Simulation summary

| Crystal | Theory | Remark | d_min(adatom–Ti) at the lowest-energy adsorption site [Å] | Perpendicular height over the clean surface's highest atom, in the most favorable site [Å] | abs(ms) of the adatom from Hirshfeld partitioning, lowest-energy adsorption site [Bohr magnetons] |
|---|---|---|---|---|---|
| isolated Y adatom on Ti(0001) | DFT (PBEsol) | the program warned about an electronic state | 2.59 | 2.20 | 0.02 |